Computed values

formula; system; functional; remark; result
amorphous InGaZnO4 (cooled at 3 K/ps); "In atom (neighbours O at 2.09, 2.11, 2.13, 2.18 and 2.23 Å; nearest metal Zn at 2.97 Å; 2.16 Å from the defect) at an O vacancy holding one H (charge 0; as H on metal; the missing O was bonded to 3 In; nearest metals In at 2.1 Å, In at 2.1 Å, In at 2.2 Å, Zn at 2.9 Å and Ga at 3.5 Å)"; LAK on r²SCAN geometries; "not checked against measurements; a learned potential made the glass; it may ionize in a larger cell; the isotropic part lacks core polarization; this form is never the stable one in HSE06"; "¹¹⁵In isotropic hyperfine coupling constant 840 MHz; principal value of A(¹¹⁵In) with the smallest magnitude 804 MHz; ¹¹⁵In HFCC (intermediate-magnitude principal component) 805 MHz; A_max(¹¹⁵In) (hyperfine principal value of largest magnitude) 910 MHz"
In-Ga-Zn oxide (amorphous, 5:1:3 metal atomic ratio); "H atom (neighbours In at 1.78 Å (which has 5 O), Zn at 1.86 Å (4 O); nearest O at 2.48 and 2.55 Å) at interstitial H (charge -1; as H on metal; nearest metals In at 1.8 Å, Zn at 1.9 Å, In at 2.7 Å, Zn at 2.8 Å and Zn at 3.6 Å)"; LAK on r²SCAN geometries; "such values missed their lab check, which had only other elements; a learned potential made the glass; usually not the lowest form at this charge"; "²H C_Q 0.049 MHz; η_Q 0.56"